First-principles data

barium vanadium sulfide Ba2VS4 (P2_1/m) by r²SCAN+rVV10 => effective density of states at the valence band edge at room temperature 4.9e+20 cm⁻³, spacing between the uppermost valence band and the next one of like spin 0.00 eV, absolute energy difference between the majority- and minority-spin VBMs 1.62 eV
potassium manganese titanium sulfide KMnTiS3 (P-1) by r²SCAN => effective density of states at the valence band edge at room temperature 4.2e+20 cm⁻³, spacing between the uppermost valence band and the next one of like spin 0.09 eV, absolute energy difference between the majority- and minority-spin VBMs 0.06 eV
sodium plutonium chloride Na3Pu2Cl8 (C2/m) by r²SCAN+rVV10 => effective density of states at the valence band edge at room temperature 5.3e+20 cm⁻³, spacing between the uppermost valence band and the next one of like spin 0.31 eV
TlLa2NiO6 (P21/c) by r²SCAN+U => effective density of states at the valence band edge at room temperature 2.4e+19 cm⁻³, spacing between the uppermost valence band and the next one of like spin 0.65 eV, absolute energy difference between the majority- and minority-spin VBMs 0.72 eV
CeY2NpO8 (Pmmm) by r²SCAN => effective density of states at the valence band edge at room temperature 4.2e+20 cm⁻³, spacing between the uppermost valence band and the next one of like spin 0.90 eV, absolute energy difference between the majority- and minority-spin VBMs 0.68 eV
Cs3Rh2O4 (Cmcm) by r²SCAN => effective density of states at the valence band edge at room temperature 5.6e+20 cm⁻³, spacing between the uppermost valence band and the next one of like spin 0.00 eV, absolute energy difference between the majority- and minority-spin VBMs 0.11 eV
C14H28Cu2O20 (P-1) by r²SCAN+rVV10 => effective density of states at the valence band edge at room temperature 4.9e+20 cm⁻³, spacing between the uppermost valence band and the next one of like spin 0.02 eV, absolute energy difference between the majority- and minority-spin VBMs 0.11 eV
Eu(NH3)2(BH4)2 (Pbcn) by r²SCAN+rVV10 => effective density of states at the valence band edge at room temperature 2.6e+21 cm⁻³, spacing between the uppermost valence band and the next one of like spin 0.00 eV
AcMnTeO6 (Cc) by r²SCAN+U => effective density of states at the valence band edge at room temperature 1.8e+20 cm⁻³, spacing between the uppermost valence band and the next one of like spin 0.00 eV, absolute energy difference between the majority- and minority-spin VBMs 1.74 eV
Nd7VO4Se8 (Pbam) by r²SCAN => effective density of states at the valence band edge at room temperature 5.5e+20 cm⁻³, spacing between the uppermost valence band and the next one of like spin 0.00 eV, absolute energy difference between the majority- and minority-spin VBMs 0.81 eV
BaYb6Si7O24 (P2_1/m) by r²SCAN => effective density of states at the valence band edge at room temperature 7.5e+20 cm⁻³, spacing between the uppermost valence band and the next one of like spin 0.00 eV, absolute energy difference between the majority- and minority-spin VBMs 0.08 eV
barium chromium americium oxide Ba2CrAmO6 (Fm-3m) by r²SCAN+U => effective density of states at the valence band edge at room temperature 4.8e+20 cm⁻³, spacing between the uppermost valence band and the next one of like spin 0.00 eV, absolute energy difference between the majority- and minority-spin VBMs 0.16 eV
NaPu(PO4)2 (C2/m) by r²SCAN => effective density of states at the valence band edge at room temperature 1.5e+20 cm⁻³, spacing between the uppermost valence band and the next one of like spin 0.20 eV, absolute energy difference between the majority- and minority-spin VBMs 0.11 eV
CsV3[BP2O8(OH)2]2·2H2O (C2/m) by r²SCAN+U => effective density of states at the valence band edge at room temperature 5.6e+20 cm⁻³, spacing between the uppermost valence band and the next one of like spin 0.00 eV, absolute energy difference between the majority- and minority-spin VBMs 1.92 eV
pyrochlore Pu2Zr2O7 by r²SCAN => effective density of states at the valence band edge at room temperature 4.8e+20 cm⁻³, spacing between the uppermost valence band and the next one of like spin 0.00 eV, absolute energy difference between the majority- and minority-spin VBMs 2.99 eV
C14H22CoN4O10 (P-1) by r²SCAN+rVV10 => effective density of states at the valence band edge at room temperature 6.9e+20 cm⁻³, spacing between the uppermost valence band and the next one of like spin 0.22 eV, absolute energy difference between the majority- and minority-spin VBMs 0.36 eV
sodium copper neptunium sulfide Na2Cu2NpS4 (C2/m) by r²SCAN => effective density of states at the valence band edge at room temperature 3.6e+19 cm⁻³, spacing between the uppermost valence band and the next one of like spin 0.43 eV, absolute energy difference between the majority- and minority-spin VBMs 0.16 eV
rubidium copper manganese chloride RbCuMnCl5 (C2/c) by r²SCAN+U+rVV10 => effective density of states at the valence band edge at room temperature 4.4e+19 cm⁻³, spacing between the uppermost valence band and the next one of like spin 0.29 eV, absolute energy difference between the majority- and minority-spin VBMs 0.82 eV
K3IrF7 (Cm) by r²SCAN => effective density of states at the valence band edge at room temperature 1.1e+21 cm⁻³, spacing between the uppermost valence band and the next one of like spin 0.01 eV, absolute energy difference between the majority- and minority-spin VBMs 0.27 eV
C10H10Cl2CoN2O2 (C2/c) by r²SCAN+rVV10 => effective density of states at the valence band edge at room temperature 6.3e+20 cm⁻³, spacing between the uppermost valence band and the next one of like spin 0.00 eV, absolute energy difference between the majority- and minority-spin VBMs 0.91 eV
RaU(PO4)2 (C2/c) by r²SCAN+U => effective density of states at the valence band edge at room temperature 6.8e+20 cm⁻³, spacing between the uppermost valence band and the next one of like spin 0.00 eV, absolute energy difference between the majority- and minority-spin VBMs 1.62 eV
zinc iron tin fluoride ZnFeSnF6 (C2) by r²SCAN+U => effective density of states at the valence band edge at room temperature 8.5e+20 cm⁻³, spacing between the uppermost valence band and the next one of like spin 0.98 eV, absolute energy difference between the majority- and minority-spin VBMs 0.80 eV
radium cobalt fluoride RaCo2F6 (P-31m) by r²SCAN+U => effective density of states at the valence band edge at room temperature 6e+20 cm⁻³, spacing between the uppermost valence band and the next one of like spin 0.00 eV, absolute energy difference between the majority- and minority-spin VBMs 0.73 eV
sodium niobium oxide NaNb10O18 (P2_1/c) by r²SCAN => effective density of states at the valence band edge at room temperature 2.7e+20 cm⁻³, spacing between the uppermost valence band and the next one of like spin 0.00 eV, absolute energy difference between the majority- and minority-spin VBMs 0.07 eV